Simulation summary

r2SCAN with semicore states predicts that an O atom (bonded to 2 In and 1 Zn at 1.96 to 2.07 Å) in InGaZnO₄ (amorphous, low density, 5.53 g/cm³) (defect-free, melt-quenched sample 7) (remark: such values missed their lab check; a learned potential made the glass) has a ¹⁷O C_Q of -3.44 MHz.